Simulation summary

compound  symmetry  theory  atomic volume [Å³ per atom]
Cu4AgAu7  P-1  r2SCAN  16
B₂GeNi₂O₆  No. 148  r²SCAN+U+rVV10  10
InLaOY₂  No. 123  r2SCAN  23
Cu₃MnTi₈  No. 123  r2SCAN  15